{"compound": "ordered AgTa0.5Nb0.5O3", "space_group": "R3", "method": "r2SCAN meta-GGA", "shear modulus [GPa]": 44, "Young's modulus E [GPa]": 120}
{"compound": "MoO3", "space_group": "R3m", "method": "r2SCAN+rVV10", "shear modulus [GPa]": 28, "Young's modulus E [GPa]": 78}
{"compound": "Sn6Ge", "space_group": "P42/ncm", "method": "r2SCAN meta-GGA", "shear modulus [GPa]": 26, "Young's modulus E [GPa]": 64}
{"compound": "iron dicarbide", "space_group": "P-6m2", "method": "r2SCAN meta-GGA", "shear modulus [GPa]": 200, "Young's modulus E [GPa]": 499}